{"formula": "bismuth sulfobromide (BiSBr)", "sg": "Pmmn, no. 59", "xc": "a calculation of effective masses (r2SCAN on HSE06+D3's structure, without spin-orbit coupling)", "minimum eigenvalue of the hole effective-mass tensor [mₑ]": 0.51, "largest principal effective mass of holes [mₑ]": 1.27, "energy separation to the next band at the valence band maximum [eV]": 0.91, "closest approach in energy of the next band to the lowest conduction band in the vicinity of the CBM [eV]": 0.00, "minimum splitting between the top two valence bands near the VBM [eV]": 0.00}